Relaxed structures from a DFT study of H2O2 adsorbed on Ir(111) precovered with 9.7 O per nm²

They can include metastable forms and reference structures, such as a clean host or a free molecule. Learned potentials proposed many of the starting structures, and made any amorphous part.

A slab (H2Ir96O12), relaxed in rev-vdW-DF2 with the first 64 atoms held:
110
Lattice="10.9144 0 0 -5.4572 9.4522 0 0 0 27.5" pbc="T T F"
Ir 1.364 0.788 6
Ir 4.093 0.788 6
Ir 6.822 0.788 6
Ir 9.55 0.788 6
Ir 0 3.151 6
Ir 2.729 3.151 6
Ir 5.457 3.151 6
Ir 8.186 3.151 6
Ir -1.364 5.514 6
Ir 1.364 5.514 6
Ir 4.093 5.514 6
Ir 6.822 5.514 6
Ir -2.729 7.877 6
Ir 0 7.877 6
Ir 2.729 7.877 6
Ir 5.457 7.877 6
Ir 0 0 8.228
Ir 2.729 0 8.228
Ir 5.457 0 8.228
Ir 8.186 0 8.228
Ir -1.364 2.363 8.228
Ir 1.364 2.363 8.228
Ir 4.093 2.363 8.228
Ir 6.822 2.363 8.228
Ir -2.729 4.726 8.228
Ir 0 4.726 8.228
Ir 2.729 4.726 8.228
Ir 5.457 4.726 8.228
Ir -4.093 7.089 8.228
Ir -1.364 7.089 8.228
Ir 1.364 7.089 8.228
Ir 4.093 7.089 8.228
Ir 0 1.575 10.456
Ir 2.729 1.575 10.456
Ir 5.457 1.575 10.456
Ir 8.186 1.575 10.456
Ir -1.364 3.938 10.456
Ir 1.364 3.938 10.456
Ir 4.093 3.938 10.456
Ir 6.822 3.938 10.456
Ir -2.729 6.301 10.456
Ir 0 6.301 10.456
Ir 2.729 6.301 10.456
Ir 5.457 6.301 10.456
Ir -4.093 8.665 10.456
Ir -1.364 8.665 10.456
Ir 1.364 8.665 10.456
Ir 4.093 8.665 10.456
Ir 1.364 0.788 12.684
Ir 4.093 0.788 12.684
Ir 6.822 0.788 12.684
Ir 9.55 0.788 12.684
Ir 0 3.151 12.684
Ir 2.729 3.151 12.684
Ir 5.457 3.151 12.684
Ir 8.186 3.151 12.684
Ir -1.364 5.514 12.684
Ir 1.364 5.514 12.684
Ir 4.093 5.514 12.684
Ir 6.822 5.514 12.684
Ir -2.729 7.877 12.684
Ir 0 7.877 12.684
Ir 2.729 7.877 12.684
Ir 5.457 7.877 12.684
Ir 0.01 0.011 14.895
Ir 2.744 0.005 14.92
Ir 5.459 0.004 14.853
Ir 8.163 0 14.915
Ir 1.366 2.352 14.932
Ir 4.111 2.377 14.914
Ir 9.533 2.352 14.883
Ir -2.709 4.715 14.878
Ir 0.003 4.724 14.934
Ir 2.713 4.721 14.888
Ir 5.459 4.702 14.903
Ir -1.368 7.088 14.915
Ir 1.387 7.099 14.915
Ir 4.101 7.089 14.914
Ir 6.807 7.085 14.894
Ir 6.819 2.362 14.969
Ir 2.694 1.515 17.131
Ir -2.724 6.317 17.079
Ir -0.096 6.303 17.139
Ir 5.469 6.375 17.137
Ir -4.085 8.646 17.116
Ir 4.12 8.633 17.092
Ir 0.029 1.501 17.16
Ir 8.212 1.545 17.249
Ir 5.443 1.612 17.207
Ir 1.383 3.922 17.184
Ir 4.172 3.936 17.183
Ir -1.358 3.98 17.164
Ir 6.79 3.964 17.18
Ir 2.789 6.384 17.169
Ir -1.41 8.615 17.153
Ir 1.369 8.631 17.194
O -0.008 3.104 18.436
O 2.774 3.108 18.417
O 8.185 3.218 18.444
O 1.361 5.581 18.363
O 4.021 0.736 18.459
O 9.621 0.653 18.473
O 6.787 0.757 18.471
O 4.143 5.566 18.467
O 6.867 5.633 18.454
O -0.054 7.836 18.461
O -4.181 8.593 19.368
H 6.345 7.708 19.567
H -2.452 9.271 19.846
O -2.93 8.459 20.149

A slab (H2Ir96O12), relaxed in rev-vdW-DF2 with the first 64 atoms held:
110
Lattice="10.9144 0 0 -5.4572 9.4522 0 0 0 27.5" pbc="T T F"
Ir 1.364 0.788 6
Ir 4.093 0.788 6
Ir 6.822 0.788 6
Ir 9.55 0.788 6
Ir 0 3.151 6
Ir 2.729 3.151 6
Ir 5.457 3.151 6
Ir 8.186 3.151 6
Ir -1.364 5.514 6
Ir 1.364 5.514 6
Ir 4.093 5.514 6
Ir 6.822 5.514 6
Ir -2.729 7.877 6
Ir 0 7.877 6
Ir 2.729 7.877 6
Ir 5.457 7.877 6
Ir 0 0 8.228
Ir 2.729 0 8.228
Ir 5.457 0 8.228
Ir 8.186 0 8.228
Ir -1.364 2.363 8.228
Ir 1.364 2.363 8.228
Ir 4.093 2.363 8.228
Ir 6.822 2.363 8.228
Ir -2.729 4.726 8.228
Ir 0 4.726 8.228
Ir 2.729 4.726 8.228
Ir 5.457 4.726 8.228
Ir -4.093 7.089 8.228
Ir -1.364 7.089 8.228
Ir 1.364 7.089 8.228
Ir 4.093 7.089 8.228
Ir 0 1.575 10.456
Ir 2.729 1.575 10.456
Ir 5.457 1.575 10.456
Ir 8.186 1.575 10.456
Ir -1.364 3.938 10.456
Ir 1.364 3.938 10.456
Ir 4.093 3.938 10.456
Ir 6.822 3.938 10.456
Ir -2.729 6.301 10.456
Ir 0 6.301 10.456
Ir 2.729 6.301 10.456
Ir 5.457 6.301 10.456
Ir -4.093 8.665 10.456
Ir -1.364 8.665 10.456
Ir 1.364 8.665 10.456
Ir 4.093 8.665 10.456
Ir 1.364 0.788 12.684
Ir 4.093 0.788 12.684
Ir 6.822 0.788 12.684
Ir 9.55 0.788 12.684
Ir 0 3.151 12.684
Ir 2.729 3.151 12.684
Ir 5.457 3.151 12.684
Ir 8.186 3.151 12.684
Ir -1.364 5.514 12.684
Ir 1.364 5.514 12.684
Ir 4.093 5.514 12.684
Ir 6.822 5.514 12.684
Ir -2.729 7.877 12.684
Ir 0 7.877 12.684
Ir 2.729 7.877 12.684
Ir 5.457 7.877 12.684
Ir -1.362 7.086 14.843
Ir 8.202 0.009 14.911
Ir 1.359 2.344 14.895
Ir 4.111 2.362 14.925
Ir 6.834 2.359 14.883
Ir 9.535 2.37 14.922
Ir -0.013 4.722 14.878
Ir 2.733 4.716 14.908
Ir 5.476 4.738 14.908
Ir 1.371 7.084 14.926
Ir 4.091 7.108 14.89
Ir 6.821 7.066 14.909
Ir -2.746 9.444 14.886
Ir -0.002 9.446 14.917
Ir -2.728 4.732 14.97
Ir -5.454 9.449 14.95
Ir 5.403 1.508 17.138
Ir 2.736 1.575 17.11
Ir 1.398 3.927 17.082
Ir 4.018 3.912 17.111
Ir 0.014 6.316 17.097
Ir -4.038 8.719 17.142
Ir -1.364 8.671 17.076
Ir 0.086 1.58 17.159
Ir 6.8 3.997 17.184
Ir 2.652 6.217 17.158
Ir -2.74 6.327 17.206
Ir 5.501 6.254 17.179
Ir 1.246 8.602 17.155
Ir 4.084 8.643 17.229
Ir 8.167 1.567 17.256
Ir -1.312 3.958 17.253
O 5.362 3.104 18.419
O 4.049 5.464 18.435
O 2.625 7.801 18.413
O 5.532 7.85 18.428
O 6.715 0.703 18.463
O 9.647 0.806 18.463
O 0.16 3.167 18.469
O 8.133 3.202 18.467
O -1.275 5.618 18.465
O -2.651 7.989 18.485
O 2.631 1.399 19.344
H 2.922 0.488 19.589
H 4.201 2.495 19.718
O 3.409 2.245 20.263

A slab (H2Ir96O12), relaxed in rev-vdW-DF2 with the first 64 atoms held:
110
Lattice="10.9144 0 0 -5.4572 9.4522 0 0 0 27.5" pbc="T T F"
Ir 1.364 0.788 6
Ir 4.093 0.788 6
Ir 6.822 0.788 6
Ir 9.55 0.788 6
Ir 0 3.151 6
Ir 2.729 3.151 6
Ir 5.457 3.151 6
Ir 8.186 3.151 6
Ir -1.364 5.514 6
Ir 1.364 5.514 6
Ir 4.093 5.514 6
Ir 6.822 5.514 6
Ir -2.729 7.877 6
Ir 0 7.877 6
Ir 2.729 7.877 6
Ir 5.457 7.877 6
Ir 0 0 8.228
Ir 2.729 0 8.228
Ir 5.457 0 8.228
Ir 8.186 0 8.228
Ir -1.364 2.363 8.228
Ir 1.364 2.363 8.228
Ir 4.093 2.363 8.228
Ir 6.822 2.363 8.228
Ir -2.729 4.726 8.228
Ir 0 4.726 8.228
Ir 2.729 4.726 8.228
Ir 5.457 4.726 8.228
Ir -4.093 7.089 8.228
Ir -1.364 7.089 8.228
Ir 1.364 7.089 8.228
Ir 4.093 7.089 8.228
Ir 0 1.575 10.456
Ir 2.729 1.575 10.456
Ir 5.457 1.575 10.456
Ir 8.186 1.575 10.456
Ir -1.364 3.938 10.456
Ir 1.364 3.938 10.456
Ir 4.093 3.938 10.456
Ir 6.822 3.938 10.456
Ir -2.729 6.301 10.456
Ir 0 6.301 10.456
Ir 2.729 6.301 10.456
Ir 5.457 6.301 10.456
Ir -4.093 8.665 10.456
Ir -1.364 8.665 10.456
Ir 1.364 8.665 10.456
Ir 4.093 8.665 10.456
Ir 1.364 0.788 12.684
Ir 4.093 0.788 12.684
Ir 6.822 0.788 12.684
Ir 9.55 0.788 12.684
Ir 0 3.151 12.684
Ir 2.729 3.151 12.684
Ir 5.457 3.151 12.684
Ir 8.186 3.151 12.684
Ir -1.364 5.514 12.684
Ir 1.364 5.514 12.684
Ir 4.093 5.514 12.684
Ir 6.822 5.514 12.684
Ir -2.729 7.877 12.684
Ir 0 7.877 12.684
Ir 2.729 7.877 12.684
Ir 5.457 7.877 12.684
Ir 0.001 0.002 14.85
Ir -2.725 4.726 14.848
Ir 5.456 0.001 14.858
Ir 1.368 2.359 14.917
Ir 4.113 2.375 14.913
Ir 6.819 2.361 14.94
Ir 9.539 2.354 14.89
Ir 0.004 4.718 14.924
Ir 2.729 4.729 14.856
Ir -1.361 7.085 14.92
Ir 1.383 7.102 14.913
Ir 4.091 7.087 14.941
Ir 6.809 7.082 14.883
Ir -2.725 9.446 14.926
Ir 2.726 9.446 14.947
Ir 5.455 4.719 14.953
Ir 2.637 1.516 17.141
Ir 0.034 1.581 17.117
Ir -1.342 3.951 17.11
Ir -0.095 6.242 17.149
Ir -2.702 6.3 17.105
Ir -4.076 8.679 17.11
Ir 5.439 1.599 17.195
Ir 8.2 1.586 17.198
Ir 1.3 3.884 17.152
Ir 4.108 3.894 17.2
Ir 6.809 3.925 17.186
Ir 2.713 6.324 17.195
Ir 5.482 6.318 17.21
Ir -1.435 8.601 17.174
Ir 1.375 8.617 17.2
Ir 4.081 8.644 17.186
O 4.028 0.758 18.418
O 9.631 0.812 18.431
O 2.677 3.094 18.445
O 1.304 5.481 18.413
O 6.92 5.541 18.444
O -0.048 7.816 18.439
O 6.803 0.763 18.458
O 8.257 3.209 18.457
O 4.076 5.489 18.457
O 5.534 7.945 18.454
H 1.417 2.779 20.039
O 0.562 2.321 20.201
H -1.188 3.031 20.182
O -0.321 3.482 20.275

A slab (H2Ir96O12), relaxed in rev-vdW-DF2 with the first 64 atoms held:
110
Lattice="10.9144 0 0 -5.4572 9.4522 0 0 0 27.5" pbc="T T F"
Ir 1.364 0.788 6
Ir 4.093 0.788 6
Ir 6.822 0.788 6
Ir 9.55 0.788 6
Ir 0 3.151 6
Ir 2.729 3.151 6
Ir 5.457 3.151 6
Ir 8.186 3.151 6
Ir -1.364 5.514 6
Ir 1.364 5.514 6
Ir 4.093 5.514 6
Ir 6.822 5.514 6
Ir -2.729 7.877 6
Ir 0 7.877 6
Ir 2.729 7.877 6
Ir 5.457 7.877 6
Ir 0 0 8.228
Ir 2.729 0 8.228
Ir 5.457 0 8.228
Ir 8.186 0 8.228
Ir -1.364 2.363 8.228
Ir 1.364 2.363 8.228
Ir 4.093 2.363 8.228
Ir 6.822 2.363 8.228
Ir -2.729 4.726 8.228
Ir 0 4.726 8.228
Ir 2.729 4.726 8.228
Ir 5.457 4.726 8.228
Ir -4.093 7.089 8.228
Ir -1.364 7.089 8.228
Ir 1.364 7.089 8.228
Ir 4.093 7.089 8.228
Ir 0 1.575 10.456
Ir 2.729 1.575 10.456
Ir 5.457 1.575 10.456
Ir 8.186 1.575 10.456
Ir -1.364 3.938 10.456
Ir 1.364 3.938 10.456
Ir 4.093 3.938 10.456
Ir 6.822 3.938 10.456
Ir -2.729 6.301 10.456
Ir 0 6.301 10.456
Ir 2.729 6.301 10.456
Ir 5.457 6.301 10.456
Ir -4.093 8.665 10.456
Ir -1.364 8.665 10.456
Ir 1.364 8.665 10.456
Ir 4.093 8.665 10.456
Ir 1.364 0.788 12.684
Ir 4.093 0.788 12.684
Ir 6.822 0.788 12.684
Ir 9.55 0.788 12.684
Ir 0 3.151 12.684
Ir 2.729 3.151 12.684
Ir 5.457 3.151 12.684
Ir 8.186 3.151 12.684
Ir -1.364 5.514 12.684
Ir 1.364 5.514 12.684
Ir 4.093 5.514 12.684
Ir 6.822 5.514 12.684
Ir -2.729 7.877 12.684
Ir 0 7.877 12.684
Ir 2.729 7.877 12.684
Ir 5.457 7.877 12.684
Ir 2.744 0.006 14.92
Ir 8.168 0.006 14.916
Ir 10.907 0.004 14.927
Ir 1.37 2.349 14.929
Ir 4.098 2.383 14.886
Ir 9.547 2.362 14.853
Ir -2.707 4.715 14.882
Ir -0.001 4.721 14.943
Ir 2.714 4.733 14.913
Ir 5.462 4.702 14.901
Ir -1.368 7.088 14.923
Ir 1.377 7.08 14.884
Ir 4.102 7.085 14.933
Ir 6.807 7.085 14.895
Ir 0.022 9.447 14.882
Ir 6.825 2.361 14.953
Ir 2.724 1.51 17.141
Ir 5.471 1.576 17.118
Ir -2.724 6.311 17.087
Ir 5.504 6.347 17.131
Ir -1.404 8.629 17.132
Ir -4.081 8.652 17.116
Ir 4.143 8.657 17.145
Ir 0.013 1.532 17.172
Ir 8.129 1.544 17.209
Ir 1.353 3.906 17.188
Ir 4.172 3.905 17.16
Ir 6.787 3.919 17.178
Ir -1.395 3.954 17.191
Ir -0.113 6.3 17.17
Ir 2.723 6.312 17.209
Ir 1.341 8.711 17.178
O 9.566 0.752 18.45
O 2.775 3.095 18.413
O 1.288 5.523 18.403
O 4.18 5.503 18.439
O 2.753 7.927 18.442
O 4.104 0.762 18.459
O -0.015 3.104 18.451
O 8.146 3.155 18.47
O 6.885 5.591 18.458
O -0.065 7.879 18.46
O -4.15 8.613 19.374
H 6.368 7.736 19.592
H -2.401 9.275 19.81
O -2.892 8.482 20.145

A slab (H2Ir96O12), relaxed in rev-vdW-DF2 with the first 64 atoms held:
110
Lattice="10.9144 0 0 -5.4572 9.4522 0 0 0 27.5" pbc="T T F"
Ir 1.364 0.788 6
Ir 4.093 0.788 6
Ir 6.822 0.788 6
Ir 9.55 0.788 6
Ir 0 3.151 6
Ir 2.729 3.151 6
Ir 5.457 3.151 6
Ir 8.186 3.151 6
Ir -1.364 5.514 6
Ir 1.364 5.514 6
Ir 4.093 5.514 6
Ir 6.822 5.514 6
Ir -2.729 7.877 6
Ir 0 7.877 6
Ir 2.729 7.877 6
Ir 5.457 7.877 6
Ir 0 0 8.228
Ir 2.729 0 8.228
Ir 5.457 0 8.228
Ir 8.186 0 8.228
Ir -1.364 2.363 8.228
Ir 1.364 2.363 8.228
Ir 4.093 2.363 8.228
Ir 6.822 2.363 8.228
Ir -2.729 4.726 8.228
Ir 0 4.726 8.228
Ir 2.729 4.726 8.228
Ir 5.457 4.726 8.228
Ir -4.093 7.089 8.228
Ir -1.364 7.089 8.228
Ir 1.364 7.089 8.228
Ir 4.093 7.089 8.228
Ir 0 1.575 10.456
Ir 2.729 1.575 10.456
Ir 5.457 1.575 10.456
Ir 8.186 1.575 10.456
Ir -1.364 3.938 10.456
Ir 1.364 3.938 10.456
Ir 4.093 3.938 10.456
Ir 6.822 3.938 10.456
Ir -2.729 6.301 10.456
Ir 0 6.301 10.456
Ir 2.729 6.301 10.456
Ir 5.457 6.301 10.456
Ir -4.093 8.665 10.456
Ir -1.364 8.665 10.456
Ir 1.364 8.665 10.456
Ir 4.093 8.665 10.456
Ir 1.364 0.788 12.684
Ir 4.093 0.788 12.684
Ir 6.822 0.788 12.684
Ir 9.55 0.788 12.684
Ir 0 3.151 12.684
Ir 2.729 3.151 12.684
Ir 5.457 3.151 12.684
Ir 8.186 3.151 12.684
Ir -1.364 5.514 12.684
Ir 1.364 5.514 12.684
Ir 4.093 5.514 12.684
Ir 6.822 5.514 12.684
Ir -2.729 7.877 12.684
Ir 0 7.877 12.684
Ir 2.729 7.877 12.684
Ir 5.457 7.877 12.684
Ir 0.002 0.001 14.846
Ir 5.456 0.002 14.858
Ir 1.368 2.358 14.92
Ir 4.112 2.373 14.913
Ir 6.819 2.361 14.941
Ir 9.535 2.361 14.894
Ir -2.725 4.724 14.853
Ir 0.005 4.718 14.924
Ir 2.73 4.728 14.856
Ir 5.455 4.719 14.946
Ir -1.361 7.084 14.92
Ir 1.384 7.101 14.912
Ir 4.091 7.087 14.944
Ir 6.81 7.082 14.883
Ir -2.724 9.445 14.925
Ir 2.727 9.445 14.944
Ir 0.025 1.575 17.107
Ir -1.332 3.958 17.131
Ir -2.699 6.299 17.107
Ir -0.09 6.252 17.136
Ir -4.076 8.678 17.107
Ir 2.633 1.513 17.15
Ir 5.442 1.595 17.195
Ir 8.205 1.569 17.198
Ir 1.302 3.872 17.159
Ir 4.102 3.889 17.197
Ir 6.797 3.929 17.18
Ir 2.724 6.327 17.192
Ir 5.486 6.314 17.208
Ir -1.436 8.605 17.175
Ir 1.375 8.613 17.2
Ir 4.084 8.651 17.188
O 4.03 0.758 18.419
O 9.648 0.819 18.448
O 2.679 3.093 18.439
O 8.226 3.196 18.435
O 1.313 5.487 18.413
O 6.923 5.542 18.446
O -0.049 7.816 18.439
O 6.804 0.759 18.458
O 4.078 5.486 18.458
O 5.534 7.943 18.451
O -0.901 4.527 20.004
H -1.487 3.757 20.165
H 0.957 4.656 20.224
O 0.308 4.077 20.685

A slab (Ir96O10), relaxed in rev-vdW-DF2 with the first 64 atoms held:
106
Lattice="10.9144 0 0 -5.4572 9.4522 0 0 0 27.5" pbc="T T F"
Ir 1.364 0.788 6
Ir 4.093 0.788 6
Ir 6.822 0.788 6
Ir 9.55 0.788 6
Ir 0 3.151 6
Ir 2.729 3.151 6
Ir 5.457 3.151 6
Ir 8.186 3.151 6
Ir -1.364 5.514 6
Ir 1.364 5.514 6
Ir 4.093 5.514 6
Ir 6.822 5.514 6
Ir -2.729 7.877 6
Ir 0 7.877 6
Ir 2.729 7.877 6
Ir 5.457 7.877 6
Ir 0 0 8.228
Ir 2.729 0 8.228
Ir 5.457 0 8.228
Ir 8.186 0 8.228
Ir -1.364 2.363 8.228
Ir 1.364 2.363 8.228
Ir 4.093 2.363 8.228
Ir 6.822 2.363 8.228
Ir -2.729 4.726 8.228
Ir 0 4.726 8.228
Ir 2.729 4.726 8.228
Ir 5.457 4.726 8.228
Ir -4.093 7.089 8.228
Ir -1.364 7.089 8.228
Ir 1.364 7.089 8.228
Ir 4.093 7.089 8.228
Ir 0 1.575 10.456
Ir 2.729 1.575 10.456
Ir 5.457 1.575 10.456
Ir 8.186 1.575 10.456
Ir -1.364 3.938 10.456
Ir 1.364 3.938 10.456
Ir 4.093 3.938 10.456
Ir 6.822 3.938 10.456
Ir -2.729 6.301 10.456
Ir 0 6.301 10.456
Ir 2.729 6.301 10.456
Ir 5.457 6.301 10.456
Ir -4.093 8.665 10.456
Ir -1.364 8.665 10.456
Ir 1.364 8.665 10.456
Ir 4.093 8.665 10.456
Ir 1.364 0.788 12.684
Ir 4.093 0.788 12.684
Ir 6.822 0.788 12.684
Ir 9.55 0.788 12.684
Ir 0 3.151 12.684
Ir 2.729 3.151 12.684
Ir 5.457 3.151 12.684
Ir 8.186 3.151 12.684
Ir -1.364 5.514 12.684
Ir 1.364 5.514 12.684
Ir 4.093 5.514 12.684
Ir 6.822 5.514 12.684
Ir -2.729 7.877 12.684
Ir 0 7.877 12.684
Ir 2.729 7.877 12.684
Ir 5.457 7.877 12.684
Ir -1.363 7.088 14.849
Ir 8.202 0.01 14.912
Ir 1.35 2.349 14.875
Ir 4.115 2.368 14.91
Ir 6.834 2.36 14.889
Ir 9.533 2.371 14.925
Ir -0.013 4.722 14.881
Ir 2.735 4.72 14.909
Ir 5.477 4.739 14.912
Ir 1.371 7.086 14.926
Ir 4.092 7.108 14.89
Ir 6.821 7.066 14.914
Ir -2.745 9.441 14.877
Ir 0.001 9.448 14.918
Ir -2.725 4.73 14.955
Ir -5.454 9.45 14.952
Ir 2.731 1.568 17.048
Ir 1.404 3.916 17.08
Ir 4.018 3.89 17.133
Ir 0.016 6.315 17.098
Ir -1.373 8.683 17.089
Ir 5.378 1.519 17.163
Ir 0.105 1.578 17.173
Ir -1.312 3.956 17.248
Ir 6.804 3.997 17.183
Ir 2.652 6.212 17.157
Ir -2.738 6.322 17.203
Ir 5.5 6.256 17.177
Ir 1.239 8.606 17.156
Ir 4.088 8.644 17.23
Ir -4.034 8.726 17.162
Ir 8.167 1.569 17.252
O 5.389 3.126 18.408
O 4.047 5.46 18.431
O 2.623 7.803 18.407
O 5.531 7.849 18.43
O 6.711 0.708 18.456
O 9.647 0.81 18.458
O 0.159 3.17 18.473
O 8.14 3.2 18.467
O -1.271 5.613 18.463
O -2.657 7.957 18.468
